Calculated properties

Within PBEsol on rescaled r2SCAN geometries, brittle cleavage along a (110) sheet of Ge solutes occupying Si lattice sites in Si (space group Fd-3m) (1.19 Ge atoms/nm² (1 per 4 primitive surface cells), charge-neutral supercell, cleaved between atomic layers 1.92 Å apart) (remark: not checked against measurements) is found to have a change in relaxed cleavage energy per germanium atom (energy of segregation from the crystal to the cleaved surface, negative means embrittlement) of -0.31 eV, a change in relaxed work of separation ΔW_sep/W_sep,0 relative to the pure crystal of -1.8 % and a relaxed cleavage energy (sum over both faces) of 3.16 J/m^2.
The reaction [C4H9S]* + HfCp(NMe2)3 → NMe2* + [C4H9S]Hf(C5H5)(NMe2)2 (HfCp(NMe2)3 = (cyclopentadienyl)tris(dimethylamido)hafnium) at a full inhibitor layer of butanethiol (bound by BuSH → C4H9S* + ½ H2; 5.7 per nm²), less one molecule per cell, on clean Ru(0001) surface (surface cell area 1.57 nm², p = 10 Pa) was studied in transition-state theory on rev-vdW-DF2//r2SCAN+rVV10 (remark: not checked against measurements; from a constrained structure, not a true saddle; with estimated vibrations), where its log10 k_fwd (k_fwd in s⁻¹, adsorbed reactant) at 250 °C equals -41.5.
An In atom (with a share of the trapped electrons; neighbours O at 2.09, 2.13, 2.16, 2.23 and 2.38 Å; nearest metal In at 2.88 Å; 2.01 Å from the defect) at an O vacancy (charge 0; the missing O was bonded to 3 In; nearest metals In at 1.9 Å, In at 2.0 Å, In at 2.1 Å, Zn at 2.9 Å and Ga at 3.4 Å) in amorphous InGaZnO4 quenched at 3 K/ps was studied in r²SCAN (remark: not checked against measurements; a learned potential made the glass; with the core hole its sign may differ), where its initial-state ΔBE(In 1s) vs. the In mean in the defect-free film equals 0.08 eV and its defect-induced initial-state shift in the In 1s binding energy of the same atom equals 0.47 eV.
Within LDA, perovskite-type SrTiO3 co-doped on the Ti sublattice with 1 Zn and 2 Nb per 4 formula units (0 K clamped monodomain response, lowest-energy atomic arrangement found, zero-stress geometry in P1, axes a_pc ≤ b_pc ≤ c_pc) (remark: the same calculation in r2SCAN+rVV10 missed its lab check; a very soft mode makes the permittivity uncertain along one axis; the cell is polar, so this may be a frozen ferroelectric's response; omits the quantum motion that keeps real SrTiO3 non-polar) is found to have a minimum eigenvalue of the total (electronic + ionic) dielectric tensor of 97.7, a second-largest principal static dielectric constant of 177 and a static relative permittivity ε_r (maximum principal value) of 298.
Within transition-state theory on r2SCAN+rVV10, the reaction Si-Si + NH3 → Si-NH2 + H-Si of one molecule with one Si-Si bond in a-SiOₓ (x = 1.5, Si44O66 model) (attack at Si bearing 2 O and 2 Si, leaving Si bearing 2 O and 2 Si at 102°, 111° and 117° to the reacting bond, one 2.42 Å bond chosen for low transition-state energy) (remark: not checked against measurements; the glass is a bond-switching model; no tunnelling or back reaction) is found to have a base-10 logarithm of the ZPE-inclusive rate prefactor in s⁻¹ at 900 °C of 13.2.
Within PBEsol on r2SCAN+rVV10 geometries, perovskite CaTiO3 ((001) film at -1% biaxial strain, space group Pm, pseudocubic axes a ≤ b) (remark: not checked against measurements) is found to have a mean Born effective charge Z*_aa of Ca of 2.41 e, an avg. Ca Born effective charge (BEC, bb component) of 2.44 e, a Born effective charge along c averaged over all Ca ions of 2.47 e, a mean Born effective charge Z*_aa of Ti of 7.01 e, an avg. Ti Born effective charge (BEC, bb component) of 6.98 e and a Born effective charge along c averaged over all Ti ions of 6.70 e.
the reaction CH2C* → CH2* + C* on Si/Ti-terminated C54-TiSi2(131) (axes a < b < c) was studied in harmonic transition-state theory on optB88-vdW//rev-vdW-DF2 (remark: the same calculation in rev-vdW-DF2 missed its lab check on barriers; the surface itself rearranges), where its lg(k_rev/s⁻¹) at 300 °C, site-normalised, unit coverages equals 1.4.
Within r2SCAN + T-matrix and Boltzmann transport, Cu incorporated on the Al sublattice in alpha-Al2O3 (space group R-3c) (1×10²⁰ cm⁻³ defects in the -2 charge state, Cu displaced from the lattice site on relaxation, without phonon–carrier scattering) (remark: this method missed its lab check on dopants that give free carriers; the defect's scattering is probably a little low; may not be converged in the phonon mesh) is found to have a lattice thermal conductivity perpendicular to the c axis at 300 K of 28.0 W m⁻¹ K⁻¹ and a κ_ph(300 K) along c of 29.2 W m⁻¹ K⁻¹.
Within DD-PBE0 + transition-state theory with r2SCAN prefactors, an interstitial H2 molecule in amorphous In-Ga-Zn oxide (In:Ga:Zn = 2:1:2) (mean over sites next to voids) (remark: a learned potential made the glass; not checked against measurements) is found to have a log₁₀(k/s⁻¹) of the lowest-barrier H2 migration hop at 100 °C, q = 0 of 2.4, a log₁₀(k/s⁻¹) of the lowest-barrier H2 migration hop at 250 °C, q = 0 of 5.3 and a log₁₀(k/s⁻¹) of the lowest-barrier H2 migration hop at 400 °C, q = 0 of 6.9.
As4MgRh6 (space group P-6m2) (crystal structure from r2SCAN) was studied in r2SCAN + SOC + Boltzmann transport with a constant mean free path (remark: not checked against measurements), where its Δρ_⊥/ρ_0 (orbital, averaged over three axes, Bλ = 100 T·nm) equals 3.2 %, its Δρ_⊥/ρ_0 (orbital, averaged over three axes, Bλ = 1000 T·nm) equals 80 %, its longitudinal Lorentz-force magnetoresistance Δρ/ρ_0 (three-axis mean, B × mean free path = 100 T nm) equals 2.0 % and its longitudinal Lorentz-force magnetoresistance Δρ/ρ_0 (three-axis mean, B × mean free path = 1000 T nm) equals 26 %.
Within r²SCAN, an In atom (neighbours O at 2.05, 2.05, 2.08 and 2.25 Å; nearest metal Ga at 3.03 Å; 1.97 Å from the defect) with the most spin in its sphere at an O vacancy (charge +1; the missing O was bonded to 3 In; nearest metals In at 2.0 Å, In at 2.0 Å, In at 2.4 Å, Ga at 3.2 Å and In at 3.5 Å) in amorphous In-Ga oxide (In:Ga = 1:1) (remark: a learned potential made the glass; this form is never the stable one in HSE06) is found to have a s-projected atomic spin population (PAW sphere) of 0.064 electrons, a p contribution to the atom's net spin in its projector augmented-wave (PAW) sphere of 0.052 electrons and an atomic d spin population ρ_d within the PAW radius of 0.011 electrons.
Within r2SCAN+rVV10, pseudomorphic Ag/Au(111) (remark: this method missed its lab check on wetting) is found to have an incremental formation energy per atom of layer 1 vs. unstrained bulk metal (negative values indicate wetting) of -0.04 eV, an energy per atom to add ML 2, referenced to strain-free bulk metal of -0.03 eV, an energy per atom to add ML 3, referenced to strain-free bulk metal of 0.01 eV, a Δγ for the first monolayer, bulk-metal reference of -0.09 J/m^2, an E_b per atom at 1 ML vs. free atoms (positive = bound) of 3.21 eV and an energy per atom to bury the first monolayer beneath the top substrate layer of -0.15 eV.
Within HSE06 (relaxed in HSE06), H interstitial in an amorphous In-Ga mixed oxide (In:Ga = 1:5 by moles of metal) (realization no. 3 of the 180-atom cell, electron chemical potential at the CBM, atomic reference ½H2) (remark: a learned potential made the glass; not checked against measurements; includes a lasting rearrangement of the glass) is found to have a most-stable-site formation energy (charge -1, OH plus two adjacent trapped electrons) of 0.34 eV.
cyclo[CH(SiI2)CHCHCHCH]* ⟶ (Cp)* + SiI2* on TaSi2(10-12) with Si termination was studied in RPBE//rev-vdW-DF2 (remark: not checked against measurements), where its reaction energy with each species adsorbed separately equals 0.06 eV.
Within optB88-vdW//rev-vdW-DF2, Al(N(CH3)2)(EtCp) adsorbed on Al/Ni-terminated NiAl(110) (remark: the same calculation in rev-vdW-DF2 missed its lab check) is found to have a formation energy relative to Al(s), CH4(g), NH3(g) and H2(g) of 6.11 eV.
gaseous Ta(NtBu)(NMe2)3 (name: (tert-butylimido)tris(dimethylamido)tantalum) was studied in PBE0-D3(BJ)//ωB97X-D3(BJ) (remark: not checked against measurements; the ion is at best metastable), where its adiabatic electron affinity (AEA) equals -0.38 eV and its first VDE of the corresponding monoanion equals 0.63 eV.
Within ωB97M-V//PBE0-D3(BJ), the gas-phase reaction Sn(SiCl3)Cl3 → SnCl3 + SiCl3 is found to have a reaction enthalpy for bond cleavage at 298 K of 253.6 kJ mol⁻¹, a ΔG_rxn at 298 K and 1 bar of 199 kJ mol⁻¹, a ΔG_rxn at 500 K and 1 bar of 159 kJ mol⁻¹ and a ΔG_rxn at 700 K and 1 bar of 119 kJ mol⁻¹.
F⁻ formation from gaseous CF3CH=CHCF3 by electron-induced ion-pair dissociation, leaving CF3CHCHCF2⁺ (parent molecule: (E)-1,1,1,4,4,4-hexafluoro-2-butene) was studied in PBE0-D3(BJ)//ωB97X-D3(BJ) (remark: not checked against measurements), where its 0 K thermochemical threshold energy equals 9.66 eV.
Within r²SCAN, one impact of a neutral 25 eV Cl atom on clean Cu(111) surface (incident along the normal, on a line that passes 0.71 Å from Cu at the top and 1.90 Å from Cu at the top, slab at 0 K, at the moment of the greatest force on the projectile) (remark: not checked against measurements; one trajectory, not a mean) is found to have a potential energy V (zero for the slab at rest with the projectile far away) of 10.86 eV.
gaseous InCl2(NMe3) (name: dichloro(trimethylamine)indium) was studied in ωB97X-D3(BJ), where its ZPE equals 3.431 eV.
Within RPBE//r2SCAN+rVV10, the reaction Zr(CH3)3* + F* + Al(CH3)3(g) → Zr(CH3)4* + AlF(CH3)2(g) at a top Zr atom (originally bonded to 6 F) on β-ZrF4(100) (1.54 nm² cell) (remark: not checked against measurements) is found to have a reaction energy of the ligand's uptake of 1.09 eV.
the Σ11 (113)[1-10] symmetric tilt grain boundary in fcc Al was studied in GGA-PBEsol (remark: not checked against measurements), where its work of separation of the interface equals 2.06 J/m^2.
Within optB88-vdW//r2SCAN+rVV10, the reaction Mo(CO)6 → Mo(CO)5* + CO* at a full inhibitor layer of butylphosphonic acid (bound by BuPO3H2 → PC4H10O3* + ½ H2; 5.9 per nm²) on bare Mo(110) (1.54 nm² cell) (remark: not checked against measurements; a surface atom is drawn up, over an unknown barrier; from a constrained structure, not a true saddle; the inhibitors move aside, over an unknown barrier) is found to have a ΔE_TS (vs. separated reactants) of 7.04 eV and a ΔE_TS, inhibited minus uninhibited surface, each at its best site of 11.36 eV.
Within rev-vdW-DF2, the band of the bend of OH bonded to two Hf (the highest in wavenumber of 3 such; one mode per cell) at the reacting site after the step OH* + EtSH → SEt* + H2O on hydroxylated monoclinic HfO2(-111), with 2.3 terminal OH and 2.3 bridging OH per nm² (1.3 nm² cell) (remark: such values missed their lab check in r2SCAN+rVV10; the product may have lower forms) is found to have a vibrational frequency in the harmonic approximation of 1042 cm-1.